| formula | system | method | remark | surface-normal component of the infrared intensity per cell [km/mol] |
|---|---|---|---|---|
| dehydrated amorphous SiO2 with strained, exposed Si and a free OH density of 1.4 nm⁻² | band of the bend of OH bonded to Si (mixed with the motion of the slab's own bonds; the higher in wavenumber of 2 such; one mode per cell), 1.5 nm² supercell | r2SCAN+rVV10 | not checked against measurements; one small patch, and a learned potential made the glass | 89 |